Calculated properties

reactant complex of the gas-phase ligand exchange Ir(acac)(CO)2 + Al(CH3)3 → Ir(CH3)(CO)2 + Al(acac)(CH3)2, singlet; acac: acetylacetonate / ωB97X-D3(BJ) / length of the Ir–O bond that is cleaved in the reaction 2.06 Å / Mayer bond order (MBO) of the Ir–O bond cleaved during the reaction 0.73 / length of the Al–C bond that is cleaved in the reaction 1.98 Å / Mayer bond order (MBO) of the Al–C bond cleaved during the reaction 1.03 / d(Ir–C) for the bond formed by the reaction 3.37 Å / Mayer bond order (MBO) of the Ir–C bond created during the reaction 0.04
gas-phase silylation Ir(acac)(CO)2 + SiH4 → Ir(SiH3)(CO)2 + Hacac, Hacac: acetylacetone (enol), acac: acetylacetonate / ωB97X-D3(BJ) / first reactant's reacting Ir–O bond length 2.04 Å / Ir–O Mayer bond order in the first reactant (reacting bond) 0.94 / Hirshfeld atomic charge on iridium in reactant 1 0.09 e / length of the reacting H–Si bond in the second reactant 1.48 Å / Mayer bond order of the second reactant's reacting hydrogen–silicon bond 0.96
gaseous Ir(O2CH)3, name: tris(formato)iridium / ωB97X-D3(BJ) / centre-to-ligand Ir–O distance 2.075 Å / smallest ∠(O–Ir–O) 63 degrees / max. bond angle O-Ir-O 166 degrees
gaseous Ir(acac)(CO)2⁺, doublet, cation of: (acetylacetonato)dicarbonyliridium / ωB97X-D3(BJ) / centre-to-ligand Ir–O distance 1.996 Å / centre-to-ligand Ir–C distance 1.933 Å / C–Ir–C angle 93 degrees / smallest angle subtended at iridium by its carbon and oxygen neighbours 88 degrees / widest C–Ir–O angle 179 degrees / O–Ir–O angle 91 degrees
gaseous IrO2Cl⁻, doublet, anion of: chlorodioxoiridium / ωB97X-D3(BJ) / centre-to-ligand Ir–O distance 1.725 Å / internuclear separation R(Ir–Cl) 2.271 Å / θ(Cl–Ir–O) 117 degrees / O–Ir–O angle 126 degrees
the reactant complex of the gas-phase protolysis Ir(acac)(CO)2 + HN(CH3)2 → Ir(N(CH3)2)(CO)2 + Hacac, singlet; Hacac: acetylacetone (enol), acac: acetylacetonate / ωB97X-D3(BJ) / length of the Ir–O bond that is cleaved in the reaction 2.02 Å / Mayer bond order (MBO) of the Ir–O bond cleaved during the reaction 0.46 / length of the H–N bond that is cleaved in the reaction 1.04 Å / Mayer bond order (MBO) of the H–N bond cleaved during the reaction 0.89 / d(Ir–N) for the bond formed by the reaction 2.13 Å / Mayer bond order (MBO) of the Ir–N bond created during the reaction 0.48
gaseous Ir(thd)⁺, doublet, cation of: (2,2,6,6-tetramethyl-3,5-heptanedionato)iridium / ωB97X-D3(BJ) / centre-to-ligand Ir–O distance 1.910 Å / O–Ir–O angle 100 degrees
gaseous Ir(thd)(C2H4)2, thd: 2,2,6,6-tetramethyl-3,5-heptanedionato / PBE0-D3(BJ) / Ir-L bond length (L bound through O) 2.026 Å / Ir-L bond length (L bound through C) 2.089 Å / IAO atomic charge at the Ir centre 0.78 e / Bader charge of the central Ir atom 0.82 e
gas-phase oxygen transfer Ir(C2H4)Cp + N2O → IrO(C2H4)Cp + N2 / ωB97X-D3(BJ) / distance between the newly bonded Ir and O atoms in the first product 1.78 Å / Ir–O Mayer bond order in the first product (new bond) 1.59 / q_Ir (Hirshfeld, product 1) 0.27 e
gaseous Ir(O)H2⁻, singlet, anion of: dihydridooxoiridium / ωB97X-D3(BJ) / internuclear separation R(Ir–O) 1.732 Å / centre-to-ligand Ir–H distance 1.591 Å / H–Ir–H angle 85 degrees / θ(H–Ir–O) 123 degrees
the gas-phase silylation Ir(acac)(CO)2 + Si2H6 → Ir(SiH3)(CO)2 + SiH3OC(CH3)(CHC(CH3)(O)), acac: acetylacetonate / ωB97X-D3(BJ) / first reactant's reacting Ir–O bond length 2.04 Å / Ir–O Mayer bond order in the first reactant (reacting bond) 0.94 / Hirshfeld atomic charge on iridium in reactant 1 0.09 e / r_Si–Si (reacting bond, reactant 2) 2.33 Å / order of the reacting silicon-silicon bond in the second reactant from Mayer analysis 0.95 / partial atomic charge (Hirshfeld) on the reacting silicon of the second reactant 0.2 e
gaseous IrOI2⁻, triplet, anion of: diiodooxoiridium / ωB97X-D3(BJ) / internuclear separation R(Ir–O) 1.714 Å / centre-to-ligand Ir–I distance 2.589 Å / I–Ir–I angle 150 degrees / θ(I–Ir–O) 105 degrees
gaseous Ir(thd)(cod), cod: 1,5-cyclooctadiene, thd: 2,2,6,6-tetramethyl-3,5-heptanedionato / PBE0-D3(BJ) / Ir-L bond length (L bound through O) 2.031 Å / shortest Ir-C bond length (center to ligand) 2.080 Å / max. Ir-C bond length (central atom to ligand) 2.093 Å / IAO atomic charge at the Ir centre 0.74 e / Bader charge of the central Ir atom 0.79 e
transition state of the gas-phase ligand exchange Ir(acac)(CO)2 + SiCl4 → IrCl(CO)2 + SiCl3OC(CH3)(CHC(CH3)(O)), singlet path, step 1 of 2; acac: acetylacetonate / ωB97X-D3(BJ) / length of the Ir–O bond that is cleaved in the reaction 2.09 Å / Mayer bond order (MBO) of the Ir–O bond cleaved during the reaction 0.45 / length of the Si–Cl bond that is cleaved in the reaction 2.15 Å / Mayer bond order (MBO) of the Si–Cl bond cleaved during the reaction 0.91 / d(Ir–Cl) for the bond formed by the reaction 2.56 Å / Mayer bond order (MBO) of the Ir–Cl bond created during the reaction 0.33
gaseous Ir(hfac)(CO)2, name: dicarbonyl(hexafluoroacetylacetonato)iridium / ωB97X-D3(BJ) / centre-to-ligand Ir–O distance 2.053 Å / centre-to-ligand Ir–C distance 1.851 Å / C–Ir–C angle 90 degrees / smallest angle subtended at iridium by its carbon and oxygen neighbours 91 degrees / widest C–Ir–O angle 179 degrees / O–Ir–O angle 88 degrees
gaseous IrOBr2⁺, singlet, cation of: dibromooxoiridium / ωB97X-D3(BJ) / internuclear separation R(Ir–O) 1.617 Å / centre-to-ligand Ir–Br distance 2.264 Å / Br–Ir–Br angle 109 degrees / θ(Br–Ir–O) 125 degrees
gaseous Ir(OH)3⁻, doublet, anion of: trihydroxoiridium / ωB97X-D3(BJ) / centre-to-ligand Ir–O distance 1.969 Å / smallest ∠(O–Ir–O) 92 degrees / max. bond angle O-Ir-O 177 degrees
intermediate of the gas-phase silylation Ir(acac)(CO)2 + Si2H6 → Ir(SiH3)(CO)2 + SiH3OC(CH3)(CHC(CH3)(O)), singlet, whose only reacting bonds are the old Ir-O and the new Ir-Si; acac: acetylacetonate / ωB97X-D3(BJ) / length of the Ir–O bond that is cleaved in the reaction 2.07 Å / Mayer bond order (MBO) of the Ir–O bond cleaved during the reaction 0.75 / interatomic distance for the Si–Si bond that undergoes cleavage 3.14 Å / Mayer bond order of the Si-Si bond cleaved in the reaction 0.13 / d(Ir–Si) for the bond formed by the reaction 2.40 Å / Mayer bond order (MBO) of the Ir–Si bond created during the reaction 0.82
gaseous IrO2⁻, singlet, anion of: iridium dioxide / ωB97X-D3(BJ) / centre-to-ligand Ir–O distance 1.706 Å / O–Ir–O angle 179 degrees
transition state of the gas-phase ligand exchange Ir(acac)(cod) + SiH2Cl2 → Ir(cod)Cl + SiH2ClOC(CH3)(CHC(CH3)(O)), singlet path; acac: acetylacetonate, cod: 1,5-cyclooctadiene / ωB97X-D3(BJ) / Ir-O distance (breaking bond) 2.12 Å / Ir–O Mayer BO (bond being broken) 0.36 / Si-Cl distance (breaking bond) 2.30 Å / Si–Cl Mayer BO (bond being broken) 0.73 / incipient Ir–Cl bond distance 2.47 Å / Mayer bond order of the forming Ir-Cl bond 0.42
gaseous IrOF2, name: difluorooxoiridium / ωB97X-D3(BJ) / internuclear separation R(Ir–O) 1.653 Å / centre-to-ligand Ir–F distance 1.849 Å / F–Ir–F angle 118 degrees / θ(F–Ir–O) 121 degrees
the transition state of the gas-phase silylation Ir(acac)(CO)2 + SiH4 → Ir(SiH3)(CO)2 + Hacac, singlet path, step 1 of 2; Hacac: acetylacetone (enol), acac: acetylacetonate / ωB97X-D3(BJ) / length of the Ir–O bond that is cleaved in the reaction 2.06 Å / Mayer bond order (MBO) of the Ir–O bond cleaved during the reaction 0.77 / length of the H–Si bond that is cleaved in the reaction 1.60 Å / Mayer bond order (MBO) of the H–Si bond cleaved during the reaction 0.70 / d(Ir–Si) for the bond formed by the reaction 2.58 Å / Mayer bond order (MBO) of the Ir–Si bond created during the reaction 0.45
gaseous Ir(acac)(cod), acac: acetylacetonate, cod: 1,5-cyclooctadiene / PBE0-D3(BJ) / bond length between the central Ir atom and the ligand O atom 2.039 Å / shortest Ir-C distance from center to ligand 2.080 Å / length of the longest bond between the Ir center and a ligand C atom 2.093 Å / IAO atomic charge at the Ir centre 0.73 e / Bader charge on the central Ir 0.78 e
transition state of the gas-phase silylation Ir(acac)(CO)2 + SiHCl3 → Ir(SiCl3)(CO)2 + Hacac, singlet path, step 2 of 2; Hacac: acetylacetone (enol), acac: acetylacetonate / ωB97X-D3(BJ) / length of the Ir–O bond that is cleaved in the reaction 2.01 Å / Mayer bond order (MBO) of the Ir–O bond cleaved during the reaction 0.56 / length of the H–Si bond that is cleaved in the reaction 2.70 Å / Mayer bond order (MBO) of the H–Si bond cleaved during the reaction 0.05 / d(Ir–Si) for the bond formed by the reaction 2.36 Å / Mayer bond order (MBO) of the Ir–Si bond created during the reaction 0.88
the transition state of the gas-phase protolysis Ir(acac)(CO)2 + CH3OH → Ir(CH3O)(CO)2 + Hacac, singlet path; Hacac: acetylacetone (enol), acac: acetylacetonate / ωB97X-D3(BJ) / Ir-O distance (breaking bond) 2.08 Å / Ir–O Mayer BO (bond being broken) 0.33 / H-O distance (breaking bond) 2.21 Å / H–O Mayer BO (bond being broken) 0.08 / incipient Ir–O bond distance 1.98 Å / Mayer bond order of the forming Ir-O bond 0.63
reactant complex of the gas-phase ligand exchange Ir(acac)(cod) + AlH3 → IrH(cod) + AlH2(acac), singlet; acac: acetylacetonate, cod: 1,5-cyclooctadiene / ωB97X-D3(BJ) / length of the Ir–O bond that is cleaved in the reaction 2.03 Å / Mayer bond order (MBO) of the Ir–O bond cleaved during the reaction 1.00 / length of the Al–H bond that is cleaved in the reaction 1.60 Å / Mayer bond order (MBO) of the Al–H bond cleaved during the reaction 0.91 / d(Ir–H) for the bond formed by the reaction 3.17 Å / Mayer bond order (MBO) of the Ir–H bond created during the reaction 0.03
transition state of the gas-phase ligand exchange Ir(acac)(CO)2 + BH3 → IrH(CO)2 + BH2OC(CH3)(CHC(CH3)(O)), singlet path, step 2 of 2; acac: acetylacetonate / ωB97X-D3(BJ) / length of the Ir–O bond that is cleaved in the reaction 2.06 Å / Mayer bond order (MBO) of the Ir–O bond cleaved during the reaction 0.38 / length of the B–H bond that is cleaved in the reaction 1.82 Å / Mayer bond order (MBO) of the B–H bond cleaved during the reaction 0.21 / d(Ir–H) for the bond formed by the reaction 1.63 Å / Mayer bond order (MBO) of the Ir–H bond created during the reaction 0.68
gas-phase protolysis Ir(acac)(CO)2 + H2O2 → Ir(OOH)(CO)2 + Hacac, Hacac: acetylacetone (enol), acac: acetylacetonate / ωB97X-D3(BJ) / distance between the newly bonded Ir and O atoms in the first product 2.00 Å / Ir–O Mayer bond order in the first product (new bond) 0.97 / q_Ir (Hirshfeld, product 1) 0.08 e / interatomic distance R(H-O) of the newly created bond in the second product 1.01 Å / Mayer bond order of the new H-O bond in the second product 0.86
reactant complex of the gas-phase protolysis Ir(acac)(CO)2 + CH3OH → Ir(CH3O)(CO)2 + Hacac, singlet; Hacac: acetylacetone (enol), acac: acetylacetonate / ωB97X-D3(BJ) / length of the Ir–O bond that is cleaved in the reaction 2.02 Å / Mayer bond order (MBO) of the Ir–O bond cleaved during the reaction 0.46 / length of the H–O bond that is cleaved in the reaction 1.03 Å / Mayer bond order (MBO) of the H–O bond cleaved during the reaction 0.80 / d(Ir–O) for the bond formed by the reaction 2.09 Å / Mayer bond order (MBO) of the Ir–O bond created during the reaction 0.38
gas-phase silylation Ir(acac)(cod) + Si2H6 → Ir(SiH3)(cod) + SiH3OC(CH3)(CHC(CH3)(O)), acac: acetylacetonate, cod: 1,5-cyclooctadiene / ωB97X-D3(BJ) / first reactant's reacting Ir–O bond length 2.06 Å / Ir–O Mayer bond order in the first reactant (reacting bond) 0.87 / Hirshfeld atomic charge on iridium in reactant 1 0.20 e / r_Si–Si (reacting bond, reactant 2) 2.33 Å / order of the reacting silicon-silicon bond in the second reactant from Mayer analysis 0.95 / partial atomic charge (Hirshfeld) on the reacting silicon of the second reactant 0.2 e
gaseous IrO2Cl2, name: dichlorodioxoiridium / ωB97X-D3(BJ) / centre-to-ligand Ir–O distance 1.701 Å / centre-to-ligand Ir–Cl distance 2.224 Å / Cl–Ir–Cl angle 89 degrees / θ(Cl–Ir–O) 111 degrees / O–Ir–O angle 119 degrees
gaseous IrOBr3⁺, doublet, cation of: tribromooxoiridium / ωB97X-D3(BJ) / internuclear separation R(Ir–O) 1.661 Å / minimum Ir–Br distance between central atom and ligand 2.292 Å / max. central atom-ligand distance d(Ir-Br) 2.328 Å / smallest ∠(Br–Ir–Br) 96 degrees / max. bond angle Br-Ir-Br 112 degrees / smallest angle subtended at iridium by its bromine and oxygen neighbours 108 degrees